| compound | space group | system | method | remark | result |
|---|---|---|---|---|---|
| CrN₅Ti₂Zr₂(110) surface | I4mm | 6.6 Å film | PBEsol | not the ground state | density of electronic states g(E) within roughly 0.2 eV on either side of the Fermi level 0.330 states/eV per atom; spin polarization ratio near the Fermi energy -7.27 %; max. atomic spin moment m_s 2.475 μ_B |
| Ca₂RhZn₃(101̄0) surface | P6₃/mmc | 13.8 Å film | BEEF-vdW | - | density of electronic states g(E) within roughly 0.2 eV on either side of the Fermi level 0.576 states/eV per atom |
| CoIr₃(100) surface | I4/mmm | 3.7 Å film | r2SCAN | - | density of electronic states g(E) within roughly 0.2 eV on either side of the Fermi level 1.060 states/eV per atom; spin polarization ratio near the Fermi energy -23.20 %; max. atomic spin moment m_s 2.207 μ_B |
| trinickel phosphide (Ni₃P) | - | thin (001)-oriented layer, about 10 Å thick | TM | - | density of electronic states g(E) within roughly 0.2 eV on either side of the Fermi level 0.611 states/eV per atom |
| Sc4Pd2AuGa | R-3m | - | HSE06 | - | density of electronic states g(E) within roughly 0.2 eV on either side of the Fermi level 0.493 states/eV per atom |
| BiMg₃Y₄(112̄0) surface | R3̄m | 10.6 Å film | BEEF-vdW | - | density of electronic states g(E) within roughly 0.2 eV on either side of the Fermi level 1.068 states/eV per atom |
| palladium silicide (Pd₂Si) | Fm3̄m | (111) slab, 13.1 Å film | PBEsol | - | density of electronic states g(E) within roughly 0.2 eV on either side of the Fermi level 0.431 states/eV per atom |
| Mo₂Nb(110) surface | I4/mmm | 13.4 Å film | HSE06 | - | density of electronic states g(E) within roughly 0.2 eV on either side of the Fermi level 0.547 states/eV per atom |
| FeHf₄Si(101) surface | P4/mcc | 4.1 Å film | r2SCAN+rVV10 | - | density of electronic states g(E) within roughly 0.2 eV on either side of the Fermi level 0.959 states/eV per atom |
| AuCu₂InSn₄(112̄0) surface | P3̄m1 | 10.8 Å film | BEEF-vdW | - | density of electronic states g(E) within roughly 0.2 eV on either side of the Fermi level 0.437 states/eV per atom |
| CTaZr | C2/m | - | HSE06 | - | density of electronic states g(E) within roughly 0.2 eV on either side of the Fermi level 0.432 states/eV per atom |
| FeHf₂Mn₃ | - | thin (101̄0)-oriented layer, about 12 Å thick (on the ordered crystal's own axes) | PBEsol | - | density of electronic states g(E) within roughly 0.2 eV on either side of the Fermi level 1.156 states/eV per atom; spin polarization ratio near the Fermi energy 8.30 %; max. atomic spin moment m_s 3.050 μ_B |
| In₅NiY₃(101̄0) surface | P6̄2m | 12.8 Å film | PBEsol | - | density of electronic states g(E) within roughly 0.2 eV on either side of the Fermi level 0.551 states/eV per atom |
| In₂Sn₅(100) surface | Immm | 5.0 Å film | r2SCAN | doubtful | density of electronic states g(E) within roughly 0.2 eV on either side of the Fermi level 0.594 states/eV per atom |
| N₂Zr₃ | R3m | - | MVS | - | density of electronic states g(E) within roughly 0.2 eV on either side of the Fermi level 0.662 states/eV per atom |
| C₄Hf₂MoNb | R3m | - | PBEsol | - | density of electronic states g(E) within roughly 0.2 eV on either side of the Fermi level 0.326 states/eV per atom |
| Ga₄Mn₅Zn(101) surface | P4/mmm | 7.9 Å film | PBEsol | - | density of electronic states g(E) within roughly 0.2 eV on either side of the Fermi level 0.565 states/eV per atom; spin polarization ratio near the Fermi energy -10.74 %; max. atomic spin moment m_s 3.436 μ_B |
| ZrMnPt2 | - | (100) film, about 8 Å thick, with Co for the outermost Mn | PBEsol | - | density of electronic states g(E) within roughly 0.2 eV on either side of the Fermi level 0.718 states/eV per atom; spin polarization ratio near the Fermi energy 0.79 %; max. atomic spin moment m_s 3.554 μ_B |
| Ta3Si | I-4 | (110) surface, 14.4 Å film | optB88-vdW | - | density of electronic states g(E) within roughly 0.2 eV on either side of the Fermi level 0.772 states/eV per atom |
| IrLa₂Pd(110) surface | P4/mmm | 10.1 Å film | HSE06 | - | density of electronic states g(E) within roughly 0.2 eV on either side of the Fermi level 0.516 states/eV per atom |
| PPtRu | - | thin (110)-oriented layer, about 8 Å thick, with Ir for the outermost Pt | r2SCAN | - | density of electronic states g(E) within roughly 0.2 eV on either side of the Fermi level 0.701 states/eV per atom |
| Ag2Al | C2/c | (110) surface, 8.2 Å film | TM | doubtful: a label or description may not fit the structure that was computed | density of electronic states g(E) within roughly 0.2 eV on either side of the Fermi level 0.258 states/eV per atom |
| FeGaV | I4mm | - | r2SCAN | - | density of electronic states g(E) within roughly 0.2 eV on either side of the Fermi level 0.500 states/eV per atom; average v_F 2.215 10⁵ m/s |
| AuNbRh(110) surface | I4mm | 7.1 Å film | PBEsol | - | density of electronic states g(E) within roughly 0.2 eV on either side of the Fermi level 0.775 states/eV per atom |